Computed values

optB88-vdW//rev-vdW-DF2 predicts that CH3CH(CH3)OH* on (CH3)3CN-precovered Mo(110), 2.9 (CH3)3CN nm⁻² (cell cross-section 1.75 nm^2) (remark: the same calculation in rev-vdW-DF2 missed its lab check on clean surfaces) has an adsorption energy (negative if bound) of -0.61 eV.